Simulation summary

1. GeSi5C6 (space group No. 157): GFN1-xTB (tight binding) calculated smallest valence-to-conduction band gap at the same k-point 2.833 eV
2. CrMo3N2 (space group No. 12): PET-OMat-S (machine-learned potential) (remark: without LO-TO splitting) ω_max(Γ) 614 cm-1
3. Li2Br3 (space group No. 167), at 2 GPa: GGA-PBE V/N 22.3 A^3/atom
4. Cd4ZnHgTe6 (space group No. 6), +0.75% uniaxial strain along [010]: GGA-PBEsol V/N 33.4 A^3/atom